SevenNet-0 (machine-learned potential) gives a neutral Ba interstitial in BaSrPt8B2 (P6/mmm) (36-atom cell, from the pure elements) (remark: doubtful: a label or description may not fit the structure that was computed) a formation energy E_f of 3.40 eV.

rVV10 predicts that a V_Te× center in HfSnS2Te2 (P-3m1) (24 atoms per supercell, pure elements as reference) has a formation energy E_f of 2.93 eV.

MS-PBEl gives a N_i× center in ZrPd2Si2 (I4/mmm) (25 atoms per supercell, pure elements as reference) (remark: doubtful: it includes the strain energy of another functional's geometry) a formation energy E_f of 0.81 eV.

r²SCAN predicts that a V_Na× center in CsNaTlBi (R3m) (32 atoms per supercell, pure elements as reference) has a formation energy E_f of 1.19 eV.

HSE gives a neutral In-on-Mn antisite in MnIn2GeO6 (R3) (40-atom cell, from the pure elements) (remark: doubtful: it includes the strain energy of another functional's geometry) a formation energy E_f of 2.33 eV.

r2SCAN+SOC gives a Sc_Pt× center (next to 12 Pt) in ScPt7 (Fm-3m) (32-atom supercell, Sc-rich conditions) a formation energy E_f of -4.66 eV.

r²SCAN predicts that a V_Br× center (site 2 of 2) in Fr4AuBr3 (Cmmm) (32 atoms per supercell, pure elements as reference) has a formation energy E_f of 4.23 eV.

r²SCAN gives a V_S× center (site 1 of 3) in a sheet of Nb2RhS6 (45 atoms per supercell, pure elements as reference) a formation energy E_f of 1.87 eV.

r2SCAN+SOC gives an Au_Rh× center in Mg4RhPd2Au (R-3m) (32 atoms per supercell, pure elements as reference) (remark: doubtful: it includes the strain energy of another functional's geometry) a formation energy E_f of -0.28 eV.

r²SCAN gives a neutral Pd-on-Y antisite in Y3PdIn2Al3 (P31m) (27-atom cell, from the pure elements) a formation energy E_f of 2.12 eV.

PET-OMat-S (machine-learned potential) gives a V_P× center (site 1 of 4) in InGa6P7 (Imm2) (28 atoms per supercell, pure elements as reference) a formation energy E_f of 3.11 eV.

r²SCAN gives a V_Ga× center (site 4 of 6) in ordered In0.125Ga0.75Al0.125P (P1) (32 atoms per supercell, pure elements as reference) a formation energy E_f of 3.03 eV.